Computed values

compound; symmetry; case; functional; surface energy γ [J m-2]
MoV₃(010); Cmcm; film 16.8 angstroms in thickness; r²SCAN; 2.8